First-principles data

Task: estimate the RPBE on r2SCAN geometries result for Ta_i in amorphous TiN (starting positions at the largest voids, after relaxation, mean over sites) (remark: not checked against measurements; a learned potential made the glass).
Answer: solution energy with bulk tantalum as the reference state 0.05 eV

Task: estimate the r2SCAN+rVV10 on rescaled r2SCAN geometries result for B_i in Ni3Si in Pm-3m (most favorable site, B 6-fold coordinated to Ni, μ_B referenced to B2H6 consumed and H2 formed) (remark: not checked against measurements).
Answer: heat of solution without zero-point correction 1.01 eV and zero-point-corrected dissolution energy (zero-point term from r²SCAN) 0.71 eV

Q: What does RPBE on r2SCAN geometries give for an extra Al atom in amorphous TiSi (relaxed from the largest voids, mean over sites) (remark: not checked against measurements; a learned potential made the glass)?
A: The solution energy with bulk aluminum as the reference state is 0.54 eV.

Q: What does DFT (r2SCAN) give for Ru_i in NbN in P-6m2 (remark: not checked against measurements)?
A: The impurity formation energy of Ru with μ_Ru = E_bulk(Ru) is 10.47 eV.

Q: What does PBEsol on rescaled r2SCAN geometries give for P trapped at a vacancy of Al in NiAl in Pm-3m (P next to 8 Ni and 6 Al, including the vacancy's formation, P taken from PH3 with release of H2, removed Al referred to the pure element) (remark: not checked against measurements)?
A: The heat of solution without zero-point correction is 0.73 eV and the zero-point-corrected dissolution energy (zero-point term from r²SCAN) is 0.54 eV.

Q: What does DFT (r2SCAN) give for Ru_i in amorphous Hf2Si2O5N2 (q = +1, midgap Fermi level, mean over the most stable site in each supercell) (remark: not checked against measurements; a learned potential made the glass)?
A: The solution energy with bulk ruthenium as the reference state is 2.72 eV and the solution energy with a gas-phase Ru atom as reference is -3.55 eV.

Task: estimate the DFT (r2SCAN) result for Ga_Sc in Al3Sc in Pm-3m (Δμ_i ≤ 0 and vacancy E_f ≥ 0 as the only bounds on the rich limits, no limits from other compounds) (remark: not checked against measurements).
Answer: E_sol(Ga), Al-rich, μ_Ga = E_bulk(Ga) 1.00 eV and E_sol(Ga), Sc-rich, μ_Ga = E_bulk(Ga) 2.97 eV

Q: What does PBEsol on r2SCAN geometries give for Zn_i in MoSi2 in I4/mmm (remark: not checked against measurements; may not be converged with the cell's size)?
A: The impurity formation energy of Zn with μ_Zn = E_bulk(Zn) is 4.64 eV.

Task: estimate the RPBE on r2SCAN geometries result for W_i in amorphous Ta4N (starting positions at the largest voids, after relaxation, mean over sites) (remark: not checked against measurements; a learned potential made the glass).
Answer: solution energy with bulk tungsten as the reference state 0.72 eV

Task: estimate the PBEsol on r2SCAN geometries result for Ru interstitial in amorphous SiOCN with an H content of 11% (q = +3, midgap Fermi level, mean over the most stable site in each supercell) (remark: not checked against measurements; the glass is a bond-switching model).
Answer: solution energy with bulk ruthenium as the reference state 9.26 eV and solution energy with a gas-phase Ru atom as reference 1.50 eV

Task: estimate the PBE0-D3(BJ) on r2SCAN+rVV10 geometries result for one Xe atom in non-crystalline SiOCN with 11 atom % H (represented by Si40O40N18C10H14) (lowest-energy site in one cell, centered 2.91 Å from the nearest atom of the pristine glass, shortest contact Xe–H 2.91 Å) (remark: not checked against measurements; the glass is a bond-switching model).
Answer: energy of solution from the gas phase (negative if energetically favourable) -0.45 eV

Q: What does HSE06 on r2SCAN geometries give for Zn_i in amorphous Si4O5N2 (q = +1, midgap Fermi level, mean over the most stable site in each supercell) (remark: not checked against measurements; a learned potential made the glass; charge or spin leaves the guest in some cells)?
A: The solution energy with a gas-phase Zn atom as reference is 0.04 eV.

Q: What does r2SCAN on r2SCAN+rVV10 geometries give for one He atom in non-crystalline SiBCN with 8 atom % H (represented by Si28B24N54C8H10) (lowest-energy site in one cell, centered 2.6 Å from the nearest atom of the pristine glass, shortest contact He–H 2.60 Å) (remark: not checked against measurements; the glass is a bond-switching model)?
A: The energy of solution from the gas phase (negative if energetically favourable) is 0.01 eV.

Q: What does r2SCAN+rVV10 give for one HCl molecule in organosilica glass (SiCOH) with Si:CH3 = 3:2 (model composition Si27C18O45H54) (lowest-energy site in one cell, centered 2.92 Å from the nearest atom of the pristine glass, shortest contact H–O 1.91 Å) (remark: not checked against measurements; the glass is a bond-switching model)?
A: The energy of solution from the gas phase (negative if energetically favourable) is -0.41 eV and the ΔZPE of dissolution is 0.05 eV.

Q: What does rev-vdW-DF2 on r2SCAN+rVV10 geometries give for one NO molecule in carbon-doped oxide (SiCOH) with one CH3 for every three Si (amorphous Si30C10O55H30 model) (lowest-energy site in one cell, centered 2.65 Å from the nearest atom of the pristine glass, shortest contact O–H 2.68 Å) (remark: not checked against measurements; the glass is a bond-switching model; the search can miss sites where the gas takes an electron or reacts)?
A: The energy of solution from the gas phase (negative if energetically favourable) is -0.27 eV.

Q: What does r2SCAN on r2SCAN+rVV10 geometries give for one H2O molecule in amorphous SiOₓ with x = 1.5 (modelled as Si44O66) (at one cell's lowest site, centred 2.77 Å from the nearest atom of the undisturbed glass, closest contact H to O 1.92 Å) (remark: not checked against measurements; the glass is a bond-switching model)?
A: The energy of solution from the gas phase (negative if energetically favourable) is -0.46 eV.